Sn4Ge2Se3Te3 (space group Pm), neutral Ge vacancy (next to 1 Se and 5 Te), 24-atom cell, from the pure elements by MACE-MPA-0 (machine-learned potential) → defect formation enthalpy ΔHf 0.13 eV
TaNbP2 (space group Cm), neutral Ta interstitial, 24-atom cell, from the pure elements by DFT-PBE (remark: doubtful: it includes the strain energy of another functional's geometry) → defect formation enthalpy ΔHf 6.70 eV
triclinic Ga5 In1 N6 (space group #1), neutral gallium vacancy (V_Ga) (site 2 of 5), 24-atom simulation cell, with respect to the elemental phases by MACE-MPA-0 (machine-learned potential) → defect formation enthalpy ΔHf 6.85 eV
Sn3Ge5 (space group P3m1), neutral Sn-on-Ge antisite (site 4 of 5), 32-atom cell, Sn-rich by DFT-PBE → defect formation enthalpy ΔHf -0.02 eV
orthorhombic Hf1 O8 Si1 Sn2 (space group #35), neutral oxygen vacancy (V_O) (site 1 of 4), 24-atom simulation cell, with respect to the elemental phases by DFT-PBEsol → defect formation enthalpy ΔHf 4.33 eV
ordered BiSbSe0.5Te2.5, neutral tellurium vacancy (V_Te) (site 3 of 5) in a sheet, 20-atom simulation cell, with respect to the elemental phases by MACE-MPA-0 (machine-learned potential) → defect formation enthalpy ΔHf 1.48 eV
monoclinic Ca1 Mn2 O4 (space group #15), neutral manganese antisite on the calcium site (Mn_Ca), 28-atom simulation cell, with respect to the elemental phases by DFT-PBE → defect formation enthalpy ΔHf 4.25 eV
hexagonal iron germanide (space group #191), neutral germanium self-interstitial (Ge_i), Ge-rich limit, 36-atom supercell by DFT-PBE → defect formation enthalpy ΔHf 1.12 eV
rhombohedral Cd1 S6 Sb2 Ti1 (space group #146), neutral antimony vacancy (V_Sb) (site 2 of 2), 30-atom simulation cell, with respect to the elemental phases by DFT-PBEsol → defect formation enthalpy ΔHf 2.19 eV
monoclinic Co3 Ni2 Si10 (space group #12), neutral silicon vacancy (V_Si) (site 1 of 5), 45-atom simulation cell, with respect to the elemental phases by PET-MAD-S 1.6 (machine-learned potential) → defect formation enthalpy ΔHf 2.29 eV
silicon-II, neutral interstitial oxygen (O_i), 32-atom simulation cell, with respect to the elemental phases by DFT-PBE (remark: doubtful: it includes the strain energy of another functional's geometry) → defect formation enthalpy ΔHf -1.64 eV
ordered AlTe0.5Se0.5, neutral tellurium antisite on the selenium site (Te_Se) in a sheet, 36-atom simulation cell, with respect to the elemental phases by MACE-MPA-0+D3(BJ) (machine-learned potential) → defect formation enthalpy ΔHf 0.57 eV
YScInN3 (space group I4mm), neutral Sc vacancy, 30-atom cell, from the pure elements by DFT-PBEsol → defect formation enthalpy ΔHf 8.92 eV
monoclinic Co1 Ni1 Pt2 (space group #10), neutral nickel vacancy (V_Ni), 32-atom simulation cell, with respect to the elemental phases by MACE-MPA-0 (machine-learned potential) → defect formation enthalpy ΔHf 1.16 eV
rhombohedral C1 Hf1 N3 Zr3 (space group #160), neutral nitrogen vacancy (V_N) (site 1 of 3), 32-atom simulation cell, with respect to the elemental phases by DFT-PBE (remark: doubtful: it includes the strain energy of another functional's geometry) → defect formation enthalpy ΔHf 2.99 eV
CuPt-ordered Ga2AsSb (space group R3m), neutral As vacancy, 28-atom cell, from the pure elements by PET-OMAD-S (machine-learned potential) → defect formation enthalpy ΔHf 2.41 eV
Cd3SeTe2 (space group P3m1), neutral Te vacancy (site 1 of 4), 36-atom cell, from the pure elements by PBE+D4 (remark: doubtful: it includes the strain energy of another functional's geometry) → defect formation enthalpy ΔHf 2.24 eV
orthorhombic Al2 La1 O6 Sc1 (space group #44), neutral scandium antisite on the lanthanum site (Sc_La), 40-atom simulation cell, with respect to the elemental phases by DFT-r2SCAN → defect formation enthalpy ΔHf 0.86 eV
HfTe5 (space group Cmcm), neutral Te vacancy (next to 1 Hf and 5 Te), 36-atom cell, Te-rich by SevenNet-0+D3(BJ) (machine-learned potential) → defect formation enthalpy ΔHf 0.67 eV
orthorhombic ordered WGe0.5Si1.5 (space group #65), neutral interstitial hydrogen (H_i), 24-atom simulation cell, with respect to the elemental phases by PET-OMat-S (machine-learned potential) → defect formation enthalpy ΔHf 1.25 eV
monoclinic Al2 Bi1 In2 P3 (space group #6), neutral aluminum antisite on the indium site (Al_In) (next to 1 Bi and 3 P), 32-atom simulation cell, with respect to the elemental phases by DFT (LDA) (remark: doubtful: it includes the strain energy of another functional's geometry) → defect formation enthalpy ΔHf -0.47 eV
chalcopyrite lithium indium telluride (space group #122), neutral indium vacancy (V_In), 32-atom simulation cell, with respect to the elemental phases by DFT (LDA) (remark: doubtful: it includes the strain energy of another functional's geometry) → defect formation enthalpy ΔHf 2.96 eV
orthorhombic Ni2 Pd3 Pt1 Si3 (space group #38), neutral silicon antisite on the nickel site (Si_Ni), 36-atom simulation cell, with respect to the elemental phases by MACE-MPA-0 (machine-learned potential) → defect formation enthalpy ΔHf 2.11 eV
triclinic ordered PbSnS1.5Se0.5 (space group #1), neutral lead vacancy (V_Pb) (next to 5 S and 1 Se), 32-atom simulation cell, with respect to the elemental phases by DFT-PBEsol → defect formation enthalpy ΔHf 1.18 eV
trigonal C1 Si3 (space group #156), neutral silicon vacancy (V_Si) (site 1 of 9), C-rich limit, 36-atom supercell by PET-OMAD-S (machine-learned potential) → defect formation enthalpy ΔHf 4.16 eV
Sn4S5Te3 (space group Cm), neutral Te-on-Sn antisite (site 1 of 3), 24-atom cell, from the pure elements by PET-OMat-S (machine-learned potential) → defect formation enthalpy ΔHf 0.73 eV
triclinic Al1 N3 Sc1 Y1 (space group #1), neutral scandium antisite on the yttrium site (Sc_Y) (site 2 of 2), 24-atom simulation cell, with respect to the elemental phases by DFT (LDA) (remark: doubtful: it includes the strain energy of another functional's geometry) → defect formation enthalpy ΔHf -0.56 eV
trigonal ordered MoS0.25Te1.75 (space group #156), neutral interstitial copper (Cu_i), 36-atom simulation cell, with respect to the elemental phases by RPBE (remark: doubtful: it includes the strain energy of another functional's geometry) → defect formation enthalpy ΔHf 0.97 eV
monoclinic ordered Sn1.5GeSi0.5N4 (space group #6), neutral tin antisite on the germanium site (Sn_Ge) (site 1 of 2), 28-atom simulation cell, with respect to the elemental phases by DFT-r2SCAN → defect formation enthalpy ΔHf 0.61 eV
rhombohedral Ge5 Si9 (space group #160), neutral germanium vacancy (V_Ge) (site 2 of 5), Si-rich limit, 42-atom supercell by PET-MAD-S 1.6 (machine-learned potential) → defect formation enthalpy ΔHf 3.25 eV
tetragonal Al2 Ga4 P3 Sb3 (space group #115), neutral gallium vacancy (V_Ga) (site 1 of 2), 24-atom simulation cell, with respect to the elemental phases by PET-MAD-S 1.6 (machine-learned potential) → defect formation enthalpy ΔHf 2.73 eV
monoclinic Al1 N2 O1 Ta1 (space group #9), neutral aluminum vacancy (V_Al), 40-atom simulation cell, with respect to the elemental phases by SevenNet-0 (machine-learned potential) → defect formation enthalpy ΔHf 9.47 eV